First-principles data

Crystal	Symmetry	Case	experiment	Method	Remark	Result
monoclinic HSbS2	C2/m	+0.8% biaxial strain in the (010) plane	-	r²SCAN+D3(BJ)	-	lattice constant a 14.70 Å; lattice constant b 3.890 Å; lattice constant c 5.982 Å; density 3.649 g/cm³; mean distance to the nearest neighbour 1.887 Å; shortest distance from H to its first shell of neighbours 1.351 Å
orthorhombic ordered WSi0.5Ge0.5	Pmmm	-	-	DFT (PBEsol)	-	formation energy 0.28 eV/atom
cubic Y3GaN	Pm-3m	+0.8% uniaxial strain along [001]	-	DFT (r2SCAN)	-	resistivity from phonons at 300 K (in the basal plane) 27.67 μΩ cm; resistivity from phonons at 300 K (along c) 27.57 μΩ cm; electron-phonon coupling constant λ 0.244; electrons' mean free path at 300 K 8.525 nm
tetragonal NaAgAl2S4	I-4	-	-	DFT-LDA	-	volume 21.0 Å³/atom
hexagonal CaLiAl	P-62m	on the lattice of CaMgAl	-	DFT (PBEsol)	doubtful	density of states within about 0.2 eV of the Fermi level 1.001 states/eV per atom
rock-salt MgSe	Fm-3m	at 3 GPa	MgSe (rock salt, Fm-3m) at ambient pressure: a = 5.462 Å, density 4.21 g/cm³	DFT (r2SCAN)	-	lattice constant a 5.389 Å; density 4.382 g/cm³; mean distance to the nearest neighbour 2.695 Å; shortest distance from Se to its first shell of neighbours 2.695 Å; longest distance from Se to its first shell of neighbours 2.695 Å; change in volume -4.030 %
monoclinic Ga2AlN2As	Cm	-	-	PET-OMAD-S (machine-learned potential)	-	shear modulus (Hill average) 67.52 GPa; Young's modulus (Hill average) 172.5 GPa; Poisson's ratio (Hill average) 0.277; Vickers hardness (empirical estimate) 10.20 GPa; longitudinal speed of sound in a polycrystal 6.420 km/s; transverse speed of sound in a polycrystal 3.565 km/s
monoclinic Sn4SSe2Te	P2/m	on the lattice of Pb4SSe2Te	-	DFT (PBEsol)	-	lowest optical phonon at the zone centre (negative if imaginary) -89.47 cm⁻¹